Computed values

Crystal	System	Theory	Remark	Result
otherwise clean InN(10-10)	reaction Al(CH3)2* + H* → AlCH3* + CH4(g) (elimination from an adsorbed fragment; the group's CH3 leaves with the other site's H) at two bonded surface atoms (In-H and N-Al(CH3)2), 1.61 nm² cell	r2SCAN+rVV10	the surface rearranged as it relaxed	q_Bader of the reacting In atom at the TS 1.04 e; q_Bader of the reacting H atom at the TS -0.04 e; q_Bader of the reacting Al atom at the TS 2.44 e; q_Bader of the reacting C atom at the TS -0.57 e
hydroxylated rutile SnO2(110), with 4.7 terminal OH and 4.7 bridging OH per nm²	reaction O-H* + InCp → O-In* + CpH (first ligand exchange), 1.29 nm² cell	r2SCAN+rVV10	sensitive to the slab's thickness	q_Bader of the reacting In atom at the TS 0.84 e
bixbyite-structure In₂O₃(111) surface hydroxylated with 3.4 bridge-bonded OH per nm²	reaction O-Sn(OMe)3* + H2O → O-Sn(OH)(OMe)2* + MeOH (co-reactant's ligand exchange; following O-H* + Sn(OMe)4 → O-Sn(OMe)3* + MeOH; the grafted Sn is bonded to two O of the surface), A = 1.78 nm² per surface cell	r2SCAN+rVV10	-	q_Bader of the reacting In atom at the TS 1.96 e; q_Bader of the reacting Sn atom at the TS 2.51 e; q_Bader of the reacting H atom at the TS 0.63 e